Q: What does r2SCAN+rVV10 on r2SCAN geometries give for Bi_i in amorphous La$_2$O$_3$ (charge +5, Fermi level at mid-gap, mean over cells' lowest sites) (remark: not checked against measurements; a learned potential made the glass; the glass settled further in some cells; charge or spin leaves the guest in some cells)?
A: The incorporation energy with respect to bulk Bi is 3.33 eV and the incorporation energy relative to an isolated Bi atom is 0.78 eV.

Q: What does PBEsol on rescaled r2SCAN geometries give for F trapped at a vacancy in Os [P63/mmc] (F next to 3 Os, including the vacancy's formation, F taken from HF with release of H2) (remark: not checked against measurements)?
A: The heat of solution without zero-point correction is 6.06 eV and the solution energy with zero-point vibrational energy (ZPVE) evaluated at the r2SCAN level is 6.01 eV.

Q: What does RPBE on r2SCAN geometries give for Mn incorporated on the Zr sublattice in ZrB$_2$ (zirconium boride) [No. 191] (remark: not checked against measurements; may not be converged with the cell's size)?
A: The dissolution energy of Mn with elemental bulk Mn and Zr as reference states is 3.17 eV.

Task: estimate the HSE06 on r2SCAN geometries result for Pt_i in a-SiCN:H ([H] = 39 at.%) (charge +3, Fermi level at mid-gap, mean over cells' lowest sites) (remark: not checked against measurements; the glass is a bond-switching model; charge or spin leaves the guest in some cells; the glass settled further in some cells).
Answer: incorporation energy relative to an isolated Pt atom 1.68 eV